Simulation summary

- monoclinic La₃Zn₈In₃ (C2/m, no. 12): DFT-r2SCAN unit-cell parameter a 14.35 angstrom, lattice parameter b 9.707 angstrom, c lattice constant 4.506 angstrom
- rhombohedral SrNiCuGa (R3m, no. 160), Zn_Cu, 1 out of 8: BEEF-vdW (remark: doubtful: it includes the strain energy of another functional's geometry) substitution energy E_sub -0.1 eV
- In4HfSn2O12 (P1): MVS (remark: doubtful) orientationally averaged effective hole mass (harmonic average) 3.455 mₑ
- Mn2Fe4Ni (R-3m), (0001) surface, 13.9 Å film: DFT-r2SCAN (remark: doubtful) surface energy per unit area -1.0 J/m2
- L12 Ni₃Ge, (311) surface, slab thickness = 6.4 Å: PET-OMat-S (machine-learned potential) surface energy per unit area 2.0 J/m2
- InSn₂, (001)-oriented film, t ≈ 7 Å, outermost Sn atoms replaced with Pb: DFT-r2SCAN electron work function 3.6 eV
- Sn2SiGeN4 (Cm): DFT-r2SCAN formation enthalpy -0.2 eV atom⁻¹
- hexagonal ZnTe (zinc telluride) (P6₄22, no. 181), C_Zn, 1 out of 12: DD-r2SCANH calculated width of the largest electronic gap close to EF 1.171 eV, calculated energy separation between the highest filled and lowest empty states 1.171 eV [lab value: undoped ZnTe (F-43m): band gap = 2.3 eV (300 K)]
- VRh (P4/mmm), (110) surface, 21.0 Å film: HISS mean density of states in a window of roughly ±0.2 eV centred on EF 0.675 states/eV per atom
- rhombohedral BaOsF₆ (R3̄m, no. 166), (112̄0) surface, slab thickness = 11.3 Å: DFT-PBEsol surface energy per unit area 0.2 J/m2
- trigonal LaAlSi₂ (P3̄m1, no. 164), (112̄0) surface, slab thickness = 8.3 Å: rev-vdW-DF2 electron work function 3.6 eV
- stannite-type silver zinc tin sulfide, Te_S, 1 out of 16: DFT-r2SCAN unit-cell parameter a 5.529 angstrom, c lattice constant 12.24 angstrom, average distance from the dopant site to its 4 nearest neighbors 2.737 angstrom, relative change in volume per atom 2.027 %
- rhombohedral YSc₂Pd₄Zn (R3̄m, no. 166), In_Zn, 1 out of 4: DFT-r2SCAN unit-cell parameter a 4.634 angstrom, c lattice constant 23.36 angstrom, average distance from the dopant site to its 14 nearest neighbors 3.005 angstrom, relative change in volume per atom 0.580 %
- triclinic ordered In₀.₁₂₅Ga₀.₈₇₅Se₀.₆₂₅S₀.₃₇₅ (P1, no. 1), Br_S (site 3 of 3), 1 out of 6: r2SCAN+D3(BJ) calculated width of the largest electronic gap close to EF 0.459 eV, calculated energy separation between the highest filled and lowest empty states 0.149 eV
- tetragonal LaCoAl₆ (P4/mmm, no. 123): DFT-r2SCAN unit-cell parameter a 4.208 angstrom, c lattice constant 8.363 angstrom
- trigonal Pb₂CdSeTe₂ (P3m1, no. 156), (112̄0) surface, slab thickness = 10.9 Å: BLYP IP 4.6 eV